First-principles data

compound, symmetry, method, remark, result
Hf3ZrN, Pm-3m, DFT (r2SCAN), "metallic, and in good metals electrons carry most of the heat", "κe (Wiedemann–Franz, 300 K) 25 W/(m K); Pugh's ratio B/G 1.84; longitudinal elastic wave velocity (vl) 4.71 km/s; transverse acoustic velocity 2.64 km/s; Debye-averaged speed of sound 2.94 km/s; T_Debye 332 K; lower limit of lattice thermal conductivity 0.80 W/(m K)"
BaMgAl3, I-4m2, DFT (r2SCAN), "metallic, and in good metals electrons carry most of the heat", "κe (Wiedemann–Franz, 300 K) 32 W/(m K); Pugh's ratio B/G 1.29; longitudinal elastic wave velocity (vl) 5.51 km/s; transverse acoustic velocity 3.40 km/s; Debye-averaged speed of sound 3.75 km/s; T_Debye 381 K; lower limit of lattice thermal conductivity 0.80 W/(m K)"
NiCu3 intermetallic, I4/mmm, DFT (r2SCAN), "metallic, and in good metals electrons carry most of the heat", "κe (Wiedemann–Franz, 300 K) 310 W/(m K); Pugh's ratio B/G 2.81; longitudinal elastic wave velocity (vl) 5.34 km/s; transverse acoustic velocity 2.62 km/s; Debye-averaged speed of sound 2.95 km/s; T_Debye 393 K; lower limit of lattice thermal conductivity 1.2 W/(m K)"
palladium zinc selenide Pd5ZnSe, P4/mmm, DFT (r2SCAN), "metallic, and in good metals electrons carry most of the heat", "κe (Wiedemann–Franz, 300 K) 25 W/(m K); Pugh's ratio B/G 2.92; longitudinal elastic wave velocity (vl) 4.65 km/s; transverse acoustic velocity 2.25 km/s; Debye-averaged speed of sound 2.53 km/s; T_Debye 301 K; lower limit of lattice thermal conductivity 0.81 W/(m K)"
calcium ruthenium rhodium phosphide CaRuRhP2, I-4m2, DFT (r2SCAN), "metallic, and in good metals electrons carry most of the heat", "κe (Wiedemann–Franz, 300 K) 24 W/(m K); Pugh's ratio B/G 1.45; longitudinal elastic wave velocity (vl) 6.09 km/s; transverse acoustic velocity 3.65 km/s; Debye-averaged speed of sound 4.04 km/s; T_Debye 480 K; lower limit of lattice thermal conductivity 1.2 W/(m K)"
LiSmCu2P2, P-3m1, DFT (r2SCAN), "metallic, and in good metals electrons carry most of the heat", "κe (Wiedemann–Franz, 300 K) 22 W/(m K); Pugh's ratio B/G 1.57; longitudinal elastic wave velocity (vl) 5.36 km/s; transverse acoustic velocity 3.15 km/s; Debye-averaged speed of sound 3.49 km/s; T_Debye 418 K; lower limit of lattice thermal conductivity 1.1 W/(m K)"
ScPd2Al2, C2/m, DFT (r2SCAN), "metallic, and in good metals electrons carry most of the heat", electronic thermal conductivity at 300 K from the Wiedemann–Franz law (PBEsol) 19 W/(m K); Pugh's ratio B/G 2.08; longitudinal elastic wave velocity (vl) 5.54 km/s; transverse acoustic velocity 3.00 km/s; Debye-averaged speed of sound 3.34 km/s; T_Debye 389 K; lower limit of lattice thermal conductivity 0.98 W/(m K)
yttrium zirconium nitride YZr2N3, P-3m1, DFT (r2SCAN), "metallic, and in good metals electrons carry most of the heat", "κe (Wiedemann–Franz, 300 K) 38 W/(m K); Pugh's ratio B/G 1.47; longitudinal elastic wave velocity (vl) 8.06 km/s; transverse acoustic velocity 4.82 km/s; Debye-averaged speed of sound 5.33 km/s; T_Debye 679 K; lower limit of lattice thermal conductivity 1.8 W/(m K)"
ScMgPd2 intermetallic, P4/mmm, DFT (r2SCAN), "metallic, and in good metals electrons carry most of the heat", "κe (Wiedemann–Franz, 300 K) 85 W/(m K); Pugh's ratio B/G 2.92; longitudinal elastic wave velocity (vl) 4.78 km/s; transverse acoustic velocity 2.32 km/s; Debye-averaged speed of sound 2.61 km/s; T_Debye 303 K; lower limit of lattice thermal conductivity 0.80 W/(m K)"
CoPt5 intermetallic, P4/mmm, DFT (r2SCAN), "metallic, and in good metals electrons carry most of the heat", electronic thermal conductivity at 300 K from the Wiedemann–Franz law (PBEsol) 61 W/(m K); Pugh's ratio B/G 3.21; longitudinal elastic wave velocity (vl) 4.29 km/s; transverse acoustic velocity 2.01 km/s; Debye-averaged speed of sound 2.26 km/s; T_Debye 275 K; lower limit of lattice thermal conductivity 0.77 W/(m K)
Hf3In intermetallic, Pm-3m, DFT (r2SCAN), "metallic, and in good metals electrons carry most of the heat", "κe (Wiedemann–Franz, 300 K) 21 W/(m K); Pugh's ratio B/G 1.64; longitudinal elastic wave velocity (vl) 3.98 km/s; transverse acoustic velocity 2.31 km/s; Debye-averaged speed of sound 2.56 km/s; T_Debye 275 K; lower limit of lattice thermal conductivity 0.62 W/(m K)"
Ta4Nb3 intermetallic, R-3m, DFT (r2SCAN), "metallic, and in good metals electrons carry most of the heat", "κe (Wiedemann–Franz, 300 K) 37 W/(m K); Pugh's ratio B/G 3.62; longitudinal elastic wave velocity (vl) 4.46 km/s; transverse acoustic velocity 2.00 km/s; Debye-averaged speed of sound 2.26 km/s; T_Debye 256 K; lower limit of lattice thermal conductivity 0.68 W/(m K)"